According to ωB97M-V/SMD//B3LYP-D4 with no outer waters, [Zn(C2H8N2)2(H2O)2]²⁺ dissolved in water (octahedral, singlet, ligand bound by 4 amine N; ligand, in any protonation state: ethylenediamine) has a lowest Wiberg bond order from Zn to the ligand's amine N of 0.13, a highest Wiberg bond order from Zn to the ligand's amine N of 0.15 and a Wiberg bond order from Zn to water of 0.07.